In2Zn2Ca2Ba (R-3m) | r2SCAN+SOC | calculated band gap 0.00 eV
CdZnC2N4 (P-3m1), superlattice with a 3 + 3 repeat | DFT-HSE06 | calculated band gap 3.51 eV
AuAg2Pt2Ba (Cccm) | DFT-PBEsol | calculated band gap 0.00 eV
CdNb2Zr (P42/mmc) | DFT-PBEsol | calculated band gap 0.00 eV
Ru2P2SeS (P-1), superlattice with a 4 + 4 repeat | DFT-r2SCAN | calculated band gap 0.46 eV
Mo2CrTiC2N2 (P3m1), superlattice with a 1 + 1 repeat | DFT-HSE06 | calculated band gap 0.00 eV
PTeS2 (P1) | DFT-r2SCAN | calculated band gap 1.32 eV
PtPdSi (P4/nmm), superlattice with a 1 + 1 repeat | DFT-PBEsol | calculated band gap 0.00 eV
Sn2Nb3Hf3 (R-3), superlattice with a 2 + 2 repeat | DFT-HSE06 | calculated band gap 0.00 eV
Nb4TiHf (Amm2), superlattice with a 1 + 1 repeat | DFT-r2SCAN | calculated band gap 0.00 eV
Eu2RbKO4 (P2/m), superlattice with a 1 + 1 repeat | DFT-r2SCAN | calculated band gap 0.20 eV
SnZnGePAs (P1) | HISS | calculated band gap 0.58 eV